Computed values

compound  symmetry  case  method  remark  result
triclinic SrFeN2  P-1, no. 2  -  DFT (r2SCAN)  -  largest atomic moment 2.79 μB; magnetisation 0.00 T; lead of parallel spins over the best other order -231 meV per magnetic atom
monoclinic SrAlSiN3  Cc, no. 9  -  DFT (r2SCAN)  -  energy of formation -1.5 eV/atom
orthorhombic Cs2Mg3SnP4  Ibam, no. 72  (001) face  DFT (r2SCAN)  -  ionization energy 2.3 eV
B20 rhodium monogermanide  -  -  phonons alone in r2SCAN, at 300 K  -  mean free path of electrons at 300 K in r2SCAN, with any correction for spin-orbit coupling 12.2 nm; phonon-limited resistivity at 300 K in r2SCAN, with any correction for spin-orbit coupling 56.57 μΩ cm
orthorhombic Zr4SiN2  Cmcm, no. 63  -  DFT (r2SCAN)  -  resistivity at 300 K of a square wire 8 nm wide in r2SCAN, with any correction for spin-orbit coupling 56.5 μΩ cm; Drude lifetime of the electrons at 300 K in r2SCAN, with any correction for spin-orbit coupling 8.7 fs; phonon-limited resistivity at 77 K by Ziman's formula in r2SCAN, with any correction for spin-orbit coupling 7.38 μΩ cm; plasma energy in r2SCAN, with any correction for spin-orbit coupling 2.88 eV; rise of the phonon-limited resistivity with temperature at 300 K 0.407 % per K; ratio of the highest to the lowest resistivity by direction in r2SCAN, with any correction for spin-orbit coupling 2.80
ilmenite NiTiO3  R-3  temperature: 300, grain: 1  Boltzmann equation in r2SCAN+U  without scattering by spins  mean lattice thermal conductivity at 300 K by the Boltzmann equation in r2SCAN+U 12.18 W/(m K); lattice thermal conductivity in its worst direction at 300 K by the Boltzmann equation in r2SCAN+U 11.99 W/(m K); ratio of the best direction's lattice thermal conductivity to the worst's at 300 K by the Boltzmann equation in r2SCAN+U 1.05; mean lattice thermal conductivity in grains of 1 nm at 300 K by the Boltzmann equation in r2SCAN+U 1.25 W/(m K)
orthorhombic YTeSe  Cmcm, no. 63  -  r2SCAN+rVV10  -  energy of formation -1.6 eV/atom
LaIrGeO  P4/nmm  -  r2SCAN, with independent particles  -  film's extinction coefficient k at 193 nm 1.59; film's refractive index n at 193 nm 2.09; thickness for an optical density of 3 at 193 nm 66 nm